Simulation summary

Sc2NH2 (P-3m1) was studied in r2SCAN, where its real part of the dielectric constant at a wavelength of 633 nm equals 4.0 and its ε_2 at 633 nm equals 6.9. Within r2SCAN, Zr2NiN (#63) is found to have a real part of the dielectric constant at a wavelength of 633 nm of 0.27 and an ε_2 at 633 nm of 16. Within r2SCAN, CaY2ScSe4 (P2/m) is found to have a real part of the dielectric constant at a wavelength of 633 nm of -2.4 and an ε_2 at 633 nm of 1.7. Within r2SCAN, Hf4AlGeC2 (#187) is found to have a real part of the dielectric constant at a wavelength of 633 nm of -2.8 and an ε_2 at 633 nm of 16. Within r2SCAN, MgNb3Ir4 (#123) is found to have a real part of the dielectric constant at a wavelength of 633 nm of 9.3 and an ε_2 at 633 nm of 27. Ti3NbAl2C2 (#156) was studied in r2SCAN, where its real part of the dielectric constant at a wavelength of 633 nm equals 5.1 and its ε_2 at 633 nm equals 15. Within r2SCAN+rVV10, K3Po2S (#189) is found to have a real part of the dielectric constant at a wavelength of 633 nm of 0.51 and an ε_2 at 633 nm of 0.29. NbCuZn (#11) was studied in r2SCAN, where its real part of the dielectric constant at a wavelength of 633 nm equals -5.5 and its ε_2 at 633 nm equals 20. Ca2MgIn6 (#164) was studied in r2SCAN, where its real part of the dielectric constant at a wavelength of 633 nm equals -13 and its ε_2 at 633 nm equals 25. Within r2SCAN, AlB2-type MoB2 is found to have a real part of the dielectric constant at a wavelength of 633 nm of -26 and an ε_2 at 633 nm of 29. Ni8Al2As (#71) was studied in r2SCAN, where its real part of the dielectric constant at a wavelength of 633 nm equals -6.5 and its ε_2 at 633 nm equals 17. Within r2SCAN, ZrTiTa2 (#216) is found to have a real part of the dielectric constant at a wavelength of 633 nm of -3.7 and an ε_2 at 633 nm of 11.